Simulation summary

Q: What does DFT-PBEsol give for wurtzite boron arsenide ((0001)-plane biaxial strain: +2.4%)?
A: The static k value is 10.0.

Q: What does DFT-HSE06 give for TiSiO4 (space group Cmmm) (+1.5% uniaxial strain along [001])?
A: The computed smallest valence-to-conduction band gap at the same k-point is 2.695 eV.